Simulation summary

| Compound | Case | Functional | Cu–ligand Wiberg bond order (N donor) | Lowest Cu–OH2 Wiberg bond index | WBI_max(Cu–OH₂) |
|---|---|---|---|---|---|
| [Cu(NO₂)(H₂O)₅]⁺ dissolved in water | octahedral, doublet, ligand bound by 1 N; ligand, in any protonation state: nitrite | ωB97M-V/SMD//B3LYP-D4 with no outer waters | 0.30 | 0.07 | 0.15 |